First-principles data

We ran r2SCAN on Al at the Σ5 symmetric tilt grain boundary on the (210) plane with [001] tilt axis in fcc Rh (substituting for Rh 1.2 Å from the boundary plane, one solute atom per 0.81 nm²) (remark: this method missed its lab check) and found that its segregation energy from a substitutional site in bulk Rh (negative if bound) is -0.28 eV.